Computed values

Crystal & Symmetry & Case & Theory & Result \\
\hline
barium manganate(V) & #166 & uniaxially strained by +1.5% along [0001] & GGA-PBEsol & largest spin moment on one atom 1.575 μB; energy relative to the unstrained cell 1.121 meV/atom; uniaxial stress, positive in tension 1.688 GPa \\
Al₃As₂P & #156 & in the Ga₃PAs₂ lattice & GFN1-xTB (tight binding) & bulk modulus 42 GPa \\
GaGd₆Ni₂ & #71 & - & PBE+U & magnetic moment 4.97 μB/atom \\
C₂N₅Ti₇ & #12 & C2/m configuration, 48% heteroatomic pairs & GGA-PBE & formation energy -1.58 eV/atom \\